First-principles data

Formula & System & Functional & Remark & s-projected atomic spin population (PAW sphere) [electrons] & α minus β p-electron population in the atom's PAW sphere [electrons] & d component of the site-projected spin magnetisation (PAW sphere) [electrons] \\
\hline
amorphous indium gallium zinc oxide with an atomic ratio of In:Ga:Zn = 1:4:1 & Ga atom (neighbours O at 1.86, 1.88, 1.88, 2.10 and 2.12 Å; nearest metal Ga at 2.88 Å; 5.93 Å from the defect) at an O vacancy holding one H (charge 0; as H on metal; the missing O was bonded to 2 Ga; nearest metals Ga at 1.8 Å, Ga at 2.5 Å, Zn at 2.7 Å, Ga at 2.8 Å and Zn at 3.0 Å) & LAK on r²SCAN geometries & a learned potential made the glass; this form is never the stable one in HSE06 & 0.004 & 0.003 & 0.001 \\